Calculated properties

At the r2SCAN ΔSCF on r2SCAN+rVV10 geometries level, a surface Al atom (bonded to 6 Ni and Al, and to N of the adsorbate; 0.3 Å above the adsorbate-free surface's top heavy atom; one of 2 alike) beside intact adsorbed Sn(NMe2)4 on clean NiAl(110) surface (surface coverage 1.08 nm⁻²) (remark: its lab check passed, but had no case like this; partly dissociated, with a bond stretched by over 18%) shows a ΔEB(Al 2p3/2) relative to the substrate line of 0.22 eV, an Al 2p3/2 initial-state shift vs. the substrate line of 0.26 eV and a final-state (screening) contribution to the Al 2p3/2 binding energy shift from the substrate line of -0.04 eV. At the r2SCAN ΔSCF on r2SCAN+rVV10 geometries level, a surface Al atom (bonded to 6 Ru and 3 Al, and to In of the adsorbate; level with the adsorbate-free surface's top heavy atom; one of 2 alike) beside reacted InMe3 (split into CH3In (on Al and Ru) and 2 × CH3 (on Al and Ru)) on clean RuAl(110) surface (surface coverage 1.00 nm⁻²) (remark: its lab check passed, but had no case like this; other products may be lower) shows a ΔEB(Al 2p3/2) relative to the substrate line of 0.26 eV, an Al 2p3/2 initial-state shift vs. the substrate line of 0.44 eV and a final-state (screening) contribution to the Al 2p3/2 binding energy shift from the substrate line of -0.18 eV. According to HSE06 ΔSCF on r2SCAN+rVV10 geometries, a surface Al atom (bonded to 6 O; 3.6 Å below the adsorbate-free surface's top heavy atom) beside reacted F2 (split into 2 × F (on Al)) on amorphous Al2O3 surface with OH at an areal density of 7.2 nm⁻² (surface coverage 0.90 nm⁻²) (remark: its lab check passed, but had no case like this; one small patch, and a learned potential made the glass; the surface is metastable, as it has a lower form; other products may be lower) has a ΔEB(Al 2p3/2) relative to the substrate line of 0.34 eV. According to r2SCAN ΔSCF on r2SCAN+rVV10 geometries, a surface Al atom (bonded to 3 N, and to C of the adsorbate; 0.1 Å below the adsorbate-free surface's top heavy atom) beside reacted SiMe3Cl (split into C3H9Si (on Al and N) and Cl (on Al)) on clean AlN(10-10) surface (surface coverage 1.08 nm⁻²) (remark: its lab check passed, but had no case like this; other products may be lower) has a ΔEB(Al 2p3/2) relative to the substrate line of 0.64 eV, an Al 2p3/2 initial-state shift vs. the substrate line of 0.47 eV and a final-state (screening) contribution to the Al 2p3/2 binding energy shift from the substrate line of 0.17 eV.